Calculated properties

Task: estimate the DFT-r2SCAN result for the La-Sc-Ni-Ga compound LaScNi₂Ga₂ [P3̄m1, #164] (at the lattice parameters of LaScNi₂Sn₂) (remark: doubtful: a control may not isolate what it is meant to, or may not be quite as described).
Answer: mean nearest-neighbour (NN) spacing 2.637 Å

Q: What does DFT (LDA) give for Sn₄Te₄SeS [P2/m, #10]?
A: The bulk modulus B_0 is 43 GPa.